DFT results

At the PBEsol+D3 level, Mg2Cd3Te5 (11-20) (R3m, no. 160) (6.9 Å thin film) shows an E_vac − E_VBM of 5.5 eV.
According to r2SCAN, CdSn3Se4 (110) (P4/mmm, no. 123) (5.9 Å thin film) has an E_vac − E_VBM of 4.4 eV.